Calculated properties

| Formula | Case | Method | Remark | Result |
|---|---|---|---|---|
| thermal ALD of CoSi on Co/Si-terminated CoSi(100) from Co(iPr-amd)2, then SiHCl3, then H2 | doses: 10 Pa for 2 s then 100 Pa for 10 s then 100 Pa for 10 s, with 5 s purges, iPr-amd: N,N'-diisopropylacetamidinate | a mean-field microkinetic model on RPBE//rev-vdW-DF2 (worse than guessing on published processes) | this model missed its lab check; growth from the precursor alone may be false; the precursor already loosens a ligand as it lands; the model has no sink for the precursor's carbon, so any that stays limits growth; some by-products' volatility is assumed; the precursor may be bound too weakly, as this method favours another spin; no growth of CoSi; that may be false, as this functional puts deposition too far uphill | net Co growth per cycle (100 °C) 0.00 atoms/nm²; net Si growth per cycle (100 °C) 0.00 atoms/nm²; net Co growth per cycle (200 °C) 0.00 atoms/nm²; net Si growth per cycle (200 °C) 0.00 atoms/nm²; net Co growth per cycle (300 °C) -0.065 atoms/nm²; net Si growth per cycle (300 °C) -0.065 atoms/nm² |
| thermal CoCp2/HCOOH ALD of Co on Co(0001) | doses: 10 Pa for 2 s then 100 Pa for 10 s, with 5 s purges | a mean-field microkinetic model on r²SCAN+rVV10//rev-vdW-DF2 (worse than guessing on published processes) | this model missed its lab check; the model has no sink for the precursor's carbon, so any that stays limits growth; saturation is unsure, as dense layers rebuild the surface; no growth of Co, with solid C favoured; that may be false, as this functional puts deposition too far uphill | net Co growth per cycle (100 °C) 0.023 atoms/nm² |
| CoCp(CO)2/SiH<sub>3</sub>Cl thermal ALD process for CoSi<sub>2</sub> on Co/Si-terminated CoSi<sub>2</sub>(110) | doses: 10 Pa for 2 s then 100 Pa for 10 s, with 5 s purges | a mean-field microkinetic model on optB88-vdW//rev-vdW-DF2 (worse than guessing on published processes) | this model missed its lab check; the precursor already loosens a ligand as it lands; the model has no sink for the precursor's carbon, so any that stays limits growth; saturation is unsure, as dense layers rebuild the surface; no growth of CoSi2, with solid SiC favoured; that may be false, as this functional puts deposition too far uphill | net Co growth per cycle (100 °C) 0.00 atoms/nm²; net Si growth per cycle (100 °C) 0.00 atoms/nm²; net Co growth per cycle (200 °C) 0.00 atoms/nm²; net Si growth per cycle (200 °C) 0.00 atoms/nm²; net Co growth per cycle (300 °C) 0.00 atoms/nm²; net Si growth per cycle (300 °C) 0.00 atoms/nm² |